Calculated properties

When S2SnZr (R-3m) is calculated with DFT (r2SCAN), the λ at the reflectance dip is 520 nm and the reflectance at the dip is 31 %.

We ran DFT (r2SCAN) on Rh2SbSn (P2_1/m) and found that its C46 is 0.9 GPa.

We ran DFT (r2SCAN) on Au15Sb2Sr2 (R-3m) and found that its E_form is -0.3 eV per atom.

When Cl6KOs (R-3) is calculated with r2SCAN+rVV10 shifted to the HSE06 gap, the no(589 nm) is 2.76 and the refractive index nc at 589 nm is 2.58.

We ran hybrid DFT (HSE06) on Br2CaI2Na2 (C2/m) and found that its calculated E_gap is 4.2 eV.

We ran r2SCAN+rVV10 on Sb4TeY5 (Immm) and found that its unscreened plasma energy of the conduction electrons is 3.14 eV, its lowest unscreened intraband plasma energy over electric-field directions is 2.94 eV, its lowest plasmon frequency is 0.86 eV, its onset of interband transitions is 0.96 eV, its width of the transparency window above the plasmon is 0.09 eV and its solar absorptance αs (opaque) is 62 %.

We ran r2SCAN+rVV10 on SeY2 (P-3m1) and found that its interband ε2 at 3 eV is 7.7 and its interband ε2 at 5 eV is 6.8.

We ran r2SCAN+rVV10 on CdCl2H2S (Cmc2_1) and found that its calculated minimum vertical gap between the valence and conduction bands is 4.02 eV.

When strontium tellurate (I4_1/a) is calculated with DFT (r2SCAN), the calculated spin-orbit-corrected direct band-gap energy is 3.15 eV.

When RaSrO2 (R-3m) is calculated with r2SCAN shifted to the HSE06 gap, the zero-frequency electronic refractive index is 1.91, the high-frequency relative permittivity is 3.64, the refractive index at a wavelength of 589 nm is 1.95, the double refraction at long wavelengths is 0.003, the Δn(589 nm) is 0.000 and the Abbe number (νd) is 30.

We ran DFT (r2SCAN) on Al16Pt9Sr2 (Immm) and found that its interband ε2 at 3 eV is 11 and its interband ε2 at 5 eV is 7.3.

We ran DFT (r2SCAN) on Ti2AlB6 (P6/mmm) and found that its electronic DOS at the Fermi energy is 0.16 per eV per atom.

When MnGa2Se4 (I-4) is calculated with DFT (r2SCAN), the C16 is 1.7 GPa.

When K3ReClF6 (P4/mbm) is calculated with DFT (r2SCAN), the on-site magnetic moment m_Re is 1.47 μ_B.

We ran r2SCAN+rVV10 on ordered Ta2Se0.5S0.5 (P4mm) and found that its interband ε2 at 3 eV is 13 and its interband ε2 at 5 eV is 9.6.

When AlAuCaMg (Cmc2_1) is calculated with DFT (r2SCAN), the mean net atomic charge of Ca from Bader analysis is 1.36 e, the mean net atomic charge of Mg from Bader analysis is 1.36 e, the mean net atomic charge of Au from Bader analysis is -3.01 e and the mean net atomic charge of Al from Bader analysis is 0.29 e.